alpha-cristobalite germanium oxide [P41212], Sb_Ge, 1-in-8 replacement; r²SCAN; lattice constant a: 5.007 Å; lattice constant c: 7.512 Å; mean distance from the doped site to its 4 nearest neighbours: 1.975 Å; change in volume per atom: 6.346 %
Sc2MoAl3 [R-3m]; r²SCAN; lattice constant a: 5.355 Å; lattice constant c: 13.08 Å